* GdAl2 in Fd-3m: r2SCAN, with a core hole mean EB(Al 2p3/2) with the core hole included 72.18 eV, range of Al 2p3/2 core-level binding energies across sites 0.00 eV